DFT results

1. low quartz (SiO<sub>2</sub>), H<sub>i</sub>-F<sub>O</sub> pair, charge +1, spin 1/2, about C1 symmetry, nucleus: O with 2 Si at 1.57 to 1.62 Å, 2.25 Å from the atom with the most spin: DD-PBE0 on HSE06 geometries (remark: this charge is never the stable one) isotropic hyperfine interaction with the oxygen-17 nucleus -47.9 MHz, electron–nuclear dipolar coupling constant T for ¹⁷O (A∥ = A<sub>iso</sub> + 2T) -9.41 MHz, ¹⁷O quadrupolar coupling constant C<sub>Q</sub> -5.96 MHz, atomic spin population (Voronoi partitioning) 0.050 electrons
2. monoclinic HfO<sub>2</sub> (P2<sub>1</sub>/c), Cr<sub>Hf</sub> center, charge +2, spin 1, about C1 symmetry, nucleus: O with 1 Cr at 1.76 Å and 2 Hf at 2.16 to 2.19 Å, 1.76 Å from the atom with the most spin: r2SCAN on HSE06 geometries (remark: a lower, rearranged state exists; in a test radical the isotropic part was over 25% off the all-electron value) isotropic hyperfine interaction with the oxygen-17 nucleus -0.92 MHz, electron–nuclear dipolar coupling constant T for ¹⁷O (A∥ = A<sub>iso</sub> + 2T) -6.22 MHz